Compound; Space group; Method; Result
Ta2CTeS; P3m1; r²SCAN+rVV10; "nearest neighbours (Ta–C) 2.21 Å; nearest neighbours (Ta–S) 2.49 Å; nearest neighbours (Ta–Te) 2.83 Å"
ZrO2; P42/nmc; r²SCAN; nearest neighbours (Zr–O) 2.07 Å
Ag2F5; P-1; r²SCAN; nearest neighbours (Ag–F) 1.91 Å
IrTeSe4; C2/m; r²SCAN+rVV10; "nearest neighbours (Ir–Se) 2.50 Å; nearest neighbours (Te–Se) 2.76 Å"
InNiBa; P2_1/m; r²SCAN+rVV10; "nearest neighbours (Ni–Ni) 2.51 Å; nearest neighbours (Ni–In) 2.64 Å; nearest neighbours (Ba–Ni) 2.85 Å"
VTi2Se6; C2/m; r²SCAN+rVV10; "nearest neighbours (Ti–Se) 2.52 Å; nearest neighbours (V–Se) 2.52 Å"
SnCrSe4; C2/m; r²SCAN+rVV10; "nearest neighbours (Cr–Se) 2.52 Å; nearest neighbours (Sn–Se) 2.68 Å"
SeO2; P42/mbc; r²SCAN+rVV10; nearest neighbours (Se–O) 1.63 Å
Pd2Ba6Ge; Fmmm; r²SCAN+rVV10; "nearest neighbours (Ba–Pd) 3.31 Å; nearest neighbours (Ba–Ge) 3.35 Å"
ScY7O12; C2/c; r²SCAN; "nearest neighbours (Sc–O) 2.15 Å; nearest neighbours (Y–O) 2.23 Å"
Sb2Te5; C2/m; r²SCAN+rVV10; "nearest neighbours (Sb–Te) 2.84 Å; nearest neighbours (Te–Te) 3.03 Å"
Rb4B9S9; P-1; r²SCAN; "nearest neighbours (B–B) 1.76 Å; nearest neighbours (B–S) 1.76 Å; nearest neighbours (Rb–S) 3.32 Å"
TaHS2; R3m; r²SCAN+rVV10; "nearest neighbours (Ta–H) 1.92 Å; nearest neighbours (H–S) 2.51 Å; nearest neighbours (Ta–S) 2.52 Å"
rock salt lanthanum monoselenide; Fm-3m; r²SCAN+rVV10; nearest neighbours (La–Se) 3.04 Å
NiPS; P2_13; r²SCAN; "nearest neighbours (P–S) 2.13 Å; nearest neighbours (Ni–P) 2.30 Å"
monoclinic barium bismuth oxide; C2/m; r²SCAN; "nearest neighbours (Bi–O) 2.13 Å; nearest neighbours (Ba–O) 2.70 Å"
InLiP2Se6; C2; r²SCAN+rVV10; "nearest neighbours (P–Se) 2.19 Å; nearest neighbours (Li–Se) 2.76 Å; nearest neighbours (In–Se) 2.77 Å"
V3As2; P4/m; r²SCAN; "nearest neighbours (V–As) 2.44 Å; nearest neighbours (V–V) 2.71 Å"
PaOIBr; R3m; r²SCAN+rVV10; "nearest neighbours (Pa–O) 2.23 Å; nearest neighbours (O–Br) 3.09 Å; nearest neighbours (Pa–I) 3.26 Å"
ZnCu2GeSe2S2; Fmm2; r²SCAN; "nearest neighbours (Cu–S) 2.27 Å; nearest neighbours (Ge–S) 2.29 Å; nearest neighbours (Zn–S) 2.37 Å; nearest neighbours (Ge–Se) 2.38 Å"
Pb2SrO2Br2; C2/m; r²SCAN+rVV10; "nearest neighbours (Pb–O) 2.26 Å; nearest neighbours (Sr–O) 2.42 Å; nearest neighbours (Sr–Br) 3.02 Å"
NbVP; Pnma; r²SCAN; "nearest neighbours (V–P) 2.37 Å; nearest neighbours (Nb–P) 2.57 Å"
Mn4BaO8; I4/m; r²SCAN+U; "nearest neighbours (Mn–O) 1.86 Å; nearest neighbours (Ba–O) 2.83 Å"
Ni2Ag2AsO6; C2/m; r²SCAN; "nearest neighbours (As–O) 1.80 Å; nearest neighbours (Ni–O) 1.96 Å; nearest neighbours (Ag–O) 2.10 Å"